Simulation summary

r²SCAN gives HfZrAs in #189 a Fermi-level density of states of 0.47 per eV per atom.
r²SCAN gives Ba8PdPt2Au in #10 a plasma frequency ωp of 1.86 eV, an rms electron group velocity at EF of 3.72 ×10⁵ m/s, an interconnect figure of merit ρλ of 55.5 ×10⁻¹⁶ Ω m², an ωp,min of 1.78 eV, a largest principal value of ωp of 1.92 eV and an electrical resistivity times electron mean free path (ρ·λ) for transport along the best axis of 52.0 ×10⁻¹⁶ Ω m².